According to GGA-PBEsol, Sn<sub>2</sub>CdZnO<sub>6</sub> (R3) has a K<sub>0</sub> of 174 GPa.
At the vdW-DF-C09 level, CdNa<sub>2</sub>Cl<sub>4</sub> (Cmmm) shows a K<sub>0</sub> of 20 GPa.
At the GGA-PBEsol level, Co<sub>3</sub>Mn (I4/mmm) (remark: doubtful) shows a K<sub>0</sub> of 207 GPa.
At the PET-OMAD-S (machine-learned potential) level, Hg6TeSSe4 (Cm, No. 8) shows a K<sub>0</sub> of 49 GPa.
At the GGA-PBEsol level, AlHf<sub>2</sub>N (R-3m) shows a K<sub>0</sub> of 158 GPa.
According to GGA-PBEsol, Mo<sub>2</sub>Nb (P-3m1) has a K<sub>0</sub> of 247 GPa.
According to rVV10, Nb<sub>2</sub>MnS<sub>6</sub> (C2/m) (remark: not the ground state) has a K<sub>0</sub> of 44 GPa.
According to EAM (force field), AlCuCo (P3m1) (remark: doubtful: it relaxed to a cell whose proportions differ from the given one's by over 8%) has a K<sub>0</sub> of 83 GPa.
According to GGA-PBEsol, BaPd2Ge (P63/mmc) has a K<sub>0</sub> of 68 GPa.
According to DFT-LDA, Sr<sub>2</sub>NH (Fd-3m) has a K<sub>0</sub> of 52 GPa.
At the r²SCAN level, Zn<sub>4</sub>Au<sub>3</sub>PdSr<sub>4</sub> (Pm) shows a K<sub>0</sub> of 54 GPa.
At the r²SCAN level, AgCu<sub>5</sub>Sc<sub>4</sub> (Amm2) shows a K<sub>0</sub> of 102 GPa.